{"formula": "trigonal In2BAs3", "sg": "P3m1, trigonal", "case": "(11-20)-oriented surface, film 4.1 angstroms in thickness", "xc": "DFT-PBE", "E_vac − E_VBM [eV]": 5.3}
{"formula": "rhombohedral Zr5C2N3", "sg": "R-3m, rhombohedral", "case": "Hf on the Zr site (site 3 of 3), dopant: Hf, 20%", "xc": "RPBE", "density of states within about 0.4 eV of the Fermi energy [states/eV per atom]": 0.251}
{"formula": "zincblende aluminum phosphide", "case": "(110)-oriented surface, film 7.8 angstroms in thickness", "xc": "PBE+D3(BJ)", "surface energy per unit area [J/m^2]": 1.2}
{"formula": "rhombohedral In5NAs4", "sg": "R3m, rhombohedral", "case": "(11-20)-oriented surface, film 6.3 angstroms in thickness", "xc": "DFT-r2SCAN", "E_vac − E_VBM [eV]": 5.1}
{"formula": "monoclinic ordered Ge1.5Si1.5N4", "sg": "Pm, monoclinic", "xc": "DFT-r2SCAN", "calculated electronic band gap [eV]": 3.9}
{"formula": "orthorhombic Al2TaTi", "sg": "Pmmm, orthorhombic", "case": "Nb on the Ta site, 1 out of 8", "xc": "DFT-r2SCAN", "remark": "doubtful: it includes the strain energy of another functional's geometry", "ΔE_sub [eV]": -0.2}
{"formula": "rhombohedral Sc2Lu3N5", "sg": "R-3m, rhombohedral", "xc": "PET-MAD-S 1.6 (machine-learned potential)", "formation enthalpy [eV per atom]": -2.2}
{"formula": "double perovskite strontium zinc tungstate", "sg": "P2_1/c, monoclinic", "case": "(010)-oriented surface, film 11.2 angstroms in thickness", "xc": "DFT-PBEsol", "surface energy per unit area [J/m^2]": 1.2}
{"formula": "HfNbSe4", "case": "Br substituting for Se (next to 1 Hf and 2 Nb) in a sheet, 6.25% Br", "xc": "DFT-PBE", "remark": "doubtful: the cells may differ in a second way, such as a distortion that only some of them made, so their differences needn't come from the stated change", "vacuum work function [eV]": 4.9}
{"formula": "rhombohedral TiBeCTe", "sg": "R3m, rhombohedral", "xc": "DFT-PBEsol", "cell parameter a [Å]": 3.320, "lattice constant c [Å]": 18.82}
{"formula": "cubic Fe3Al (triiron aluminide)", "sg": "Fm-3m, cubic", "case": "(110)-oriented surface, film 4.1 angstroms in thickness", "xc": "DFT-PBE", "surface energy per unit area [J/m^2]": 2.1}
{"formula": "AlSb", "sg": "F-43m", "case": "(110) surface, 13.2 Å film", "xc": "DFT-r2SCAN", "E_vac − E_VBM [eV]": 5.1, "observed": "ionisation energy = 5.15 eV (single crystal, (110) face, photoelectric threshold)"}
{"formula": "CoNiSn4", "sg": "P4/mmm", "case": "Ag substituting for Ni, 1 in 4", "xc": "DFT-PBEsol", "cell parameter a [Å]": 4.391, "lattice constant c [Å]": 6.201, "mean dopant-site bond length (CN = 8) [Å]": 2.802, "relative change in volume per atom [%]": 3.139}
{"formula": "LiPd4AgAl2", "sg": "R-3m", "case": "Cd substituting for Al, 12.5% Cd", "xc": "DFT-PBEsol", "cell parameter a [Å]": 4.304, "lattice constant c [Å]": 21.30, "mean dopant-site bond length (CN = 14) [Å]": 2.862, "relative change in volume per atom [%]": 1.300}
{"formula": "GaAlInP2As", "sg": "Cm", "xc": "MACE-MPA-0 (machine-learned potential)", "isotropic shear modulus μ (Hill approximation) [GPa]": 34.07, "VRH Young's modulus [GPa]": 88.50, "max. Γ phonon freq. (computed cell) [cm⁻¹]": 403.8, "ΔE_mix vs. Cm GaAl2P2As and Cm GaIn2P2As [meV per atom]": 17.67, "Poisson's ratio (Hill)": 0.299, "Vickers hardness (empirical model) [GPa]": 5.144}
{"formula": "tetragonal ordered Zn0.5Cd0.5O", "sg": "P-4m2, tetragonal", "xc": "DFT-PBEsol", "Debye temperature derived from elastic moduli [K]": 279.6}